Calculated properties

formula, system, functional, remark, N 1s XPS chemical shift vs. N bonded to 2 C and one Hf in gaseous tetrakis(dimethylamido)hafnium [eV]
hydroxylated m-HfO2(-111) with terminal and bridging OH coverages of 2.3 and 2.3 nm⁻², "N atom (in C6H17HfN3; bonded to 2 C and Hf) of the adsorbed product of the step O-Hf(NMe2)3* + O → O-Hf(NMe2)2(NMeCH2)* + OH (earlier: Hf(NMe2)4 binds at O-H and loses NMe2 as HNMe2), areal coverage of 0.76 per square nanometer", PBEsol ΔSCF on r²SCAN+rVV10 geometries, not checked against measurements; the product may have lower forms, -0.27